C15H10Cl2O (P-1), self-trapped hole by r2SCAN+rVV10 (remark: no self-trapped carrier was found) => polaron stabilization energy 0.00 eV
alpha-lead monoxide, self-trapped hole (STH) by r2SCAN+rVV10 (remark: no self-trapped carrier was found) => polaron stabilization energy 0.00 eV
Na2HfSi2O7 (P-1, #2), electron trapped by its own lattice distortion by r²SCAN => polaron stabilization energy 0.18 eV, E_c − E_t 2.58 eV, lattice distortion energy 2.40 eV
Ca3Ge2P4 (P21/c, #14), electron trapped by its own lattice distortion by r²SCAN (remark: no self-trapped carrier was found) => polaron stabilization energy 0.00 eV
Ag2Al2Te3S (C2, #5), self-trapped hole (STH) by r2SCAN+rVV10 (remark: no self-trapped carrier was found) => polaron stabilization energy 0.00 eV
K3OI (Pm-3m), self-trapped hole by r2SCAN+rVV10 => polaron stabilization energy 0.29 eV, level position above the VBM 0.90 eV, lattice distortion energy 0.61 eV
M'-type lutetium tantalate, electron trapped by its own lattice distortion by r²SCAN => polaron stabilization energy 0.53 eV, E_c − E_t 1.42 eV, lattice distortion energy 0.89 eV, hopping energy barrier E_hop 0.19 eV
LaSbO4 (P21/c), self-trapped electron by r²SCAN => polaron stabilization energy 0.42 eV, E_c − E_t 1.98 eV, lattice distortion energy 1.56 eV, hopping energy barrier E_hop 0.39 eV